Simulation summary

r2SCAN+U gives Sr3CoO5 (P-3) a net magnetic moment of 0.00 μB per atom. DFT (r2SCAN) gives Ca₄SbPO (I4mm, No. 107) a net magnetic moment of 0.00 μB per atom. DFT (r2SCAN) gives CsLiIn (I-42m, No. 121) a net magnetic moment of 0.00 μB per atom. r2SCAN+U+rVV10 gives Fe₃O₂(PO₄)(OH) (P1, No. 1) a net magnetic moment of 0.00 μB per atom. r2SCAN+rVV10 gives Mn₅Se₂S₃ (C2, No. 5) a net magnetic moment of 0.00 μB per atom. DFT (r2SCAN) predicts that Zr₄BeP (I422, No. 97) has a net magnetic moment of 0.00 μB per atom. DFT (r2SCAN) predicts that GdMg₅Cu₂ (Immm, No. 71) has a net magnetic moment of 0.00 μB per atom. DFT (r2SCAN) predicts that Na₂La₂(CN₂)₃(N₃)₂ (C2/m, No. 12) has a net magnetic moment of 0.00 μB per atom. DFT (r2SCAN) gives sodium triborate (P2₁, No. 4) a net magnetic moment of 0.00 μB per atom. DFT (PBE) gives CsAuO2 (Pnma) a net magnetic moment of 0.00 μB per atom. r2SCAN+D4 predicts that bismuth(III) bromide (P6₃/m, No. 176) has a net magnetic moment of 0.00 μB per atom. vdW-DF-cx predicts that Er(OH)₂Cl (P2₁/m, No. 11) (remark: 4f moments left out) has a net magnetic moment of 0.00 μB per atom.